DFT results

When the neutral hydrogen interstitial in LiMnO2 (#70) (32-atom cell) is calculated with DFT-PBEsol, the largest shift of a host atom is 0.390 Å.
We ran DFT-PBEsol on the neutral lithium interstitial in MgCu2GeTe4 (#82) (32-atom cell) and found that its largest shift of a host atom is 0.264 Å.
We ran DFT-PBE on a neutral N interstitial in RhCo (P-6m2) (36-atom cell) and found that its largest shift of a host atom is 0.123 Å.
When a neutral oxygen vacancy (site 2 of 4) in Al2SiO5 (#58) (32-atom cell) is calculated with DFT-r2SCAN, the largest shift of a host atom is 0.311 Å.